DFT results

- Mo-Co compound MoCo5 (P-62m), (10-10) slab, 7.5 Å thick film: MACE-MPA-0 (machine-learned potential) surface energy 2.85 J/m²
- In4GaAs5 (I-4m2), (100) surface, 4.2 Å film: HSE06 hybrid DFT surface energy 0.44 J/m²
- CrN2 (P-6m2), (11-20) surface, 9.4 Å film: TM (remark: doubtful: it includes the strain energy of another functional's geometry) surface energy 2.99 J/m²
- V-Cu compound V3Cu (Cmmm), (010) slab, 3.9 Å thick film: vdW-DF-C09 (remark: doubtful: it includes the strain energy of another functional's geometry) surface energy 2.78 J/m²
- Mg8In3 (C2/m), (100) surface, 4.8 Å film: DFT (PBEsol) surface energy 0.79 J/m²
- potassium hafnium oxide KHfO3 (C2/c), (001) slab, 8.3 Å thick film: HSE06 hybrid DFT (remark: doubtful: it includes the strain energy of another functional's geometry) surface energy 0.96 J/m²
- Ta-Mo compound TaMo6 (I4/mmm), (100) slab, 4.7 Å thick film: EAM (force field) surface energy 2.48 J/m²
- Y3ScC2Se2 (P3m1), (11-20) surface, 3.7 Å film: DFT (PBEsol) surface energy 1.07 J/m²
- Pt-Cu compound PtCu3 (P6_3/mmc), (0001) slab, 6.3 Å thick film: MEAM (force field) surface energy 1.37 J/m²
- Ca-Y-Rh-Sn compound CaYRh4Sn2 (P-6m2), (11-20) slab, 4.4 Å thick film: r2SCAN+SOC (remark: doubtful: it includes the strain energy of another functional's geometry) surface energy 1.30 J/m²
- Pt-Au-Cu compound PtAu4Cu5 (P4/mmm), (101) slab, 11.0 Å thick film: SCAN+rVV10 (remark: doubtful: it includes the strain energy of another functional's geometry) surface energy 1.78 J/m²
- Pb3Sn2Se2Te3 (C2/m), (100) surface, 6.4 Å film: DFT-LDA (remark: doubtful: it includes the strain energy of another functional's geometry) surface energy 0.54 J/m²